Calculated properties

- atomic Zn on Zn-precovered Ru(0001) (15.7 Zn/nm²), 1.02 nm² surface supercell: r2SCAN+rVV10//rev-vdW-DF2 (remark: the same calculation in rev-vdW-DF2 missed its lab check on clean surfaces) ΔE$_{ads}$ (negative for stable adsorption) -0.95 eV, adsorption energy difference from the bare surface (positive if weaker) 1.12 eV